First-principles data

Task: estimate the r²SCAN result for Ba4Si2Se3S5 in P1.
Answer: density 4.165 g/cc, mean NN distance 2.454 angstrom, a 6.674 angstrom, b lattice parameter 6.985 angstrom, c 9.082 angstrom and average Se nearest-neighbor distance 2.264 angstrom

Task: estimate the PBEsol result for SrIn4 in I4/mmm.
Answer: mean atomic volume 28.5 Å3/atom

Task: estimate the PBEsol result for MoWGe4 in Cmmm.
Answer: lowest zone-center optical phonon frequency (negative if imaginary) 124.4 cm-1

Task: estimate the r²SCAN result for rhombohedral PrAlO3.
Answer: largest atomic spin magnetic moment 1.926 Bohr magnetons

Q: What does HSE06 give for MgCaPt2Al2 in P-3m1?
A: The calculated band-gap energy is 0.00 eV.

Q: What does r²SCAN give for Co2NiGe2 in R3m?
A: The E_f is 0.07 eV per atom.

Task: estimate the PBEsol result for BaNiF6 in R-3.
Answer: density 4.707 g/cc, mean NN distance 1.901 angstrom, a 5.166 angstrom and ⟨dNN⟩ (Ba site, 6-fold coordination) 2.746 angstrom

Task: estimate the PET-OMAD-S (machine-learned potential) result for TiSiC2 in R3m.
Answer: Voigt–Reuss–Hill shear modulus 69.54 GPa, VRH-averaged elastic modulus E 184.8 GPa, C11 318.8 GPa, C12 104.5 GPa, C13 106.0 GPa and C33 346.6 GPa

Task: estimate the r2SCAN+SOC result for Ta2CoRu5 in I4/mmm.
Answer: mean atomic volume 14.1 Å3/atom

Task: estimate the r²SCAN result for Ti3N2 in R3m (using the Hf3N2 cell parameters).
Answer: DOS near EF (about ±0.2 eV) 0.751 states/eV per atom, intraband plasma frequency ωp (isotropic average) 2.344 eV and directionally averaged resistivity–mean free path product 19.56 10⁻¹⁶ Ω m²

Q: What does PBEsol give for TiNb2AlC2 in P63/mmc (remark: without LO-TO splitting)?
A: The maximum zone-center phonon frequency (no LO-TO splitting) is 670 cm-1.

Task: estimate the PET-OMat-S (machine-learned potential) result for Sc2Te2Se in Cc (shear strain of +1.5% between the [010] and [001] directions) (remark: without LO-TO splitting).
Answer: maximum zone-center phonon frequency (no LO-TO splitting) 264 cm-1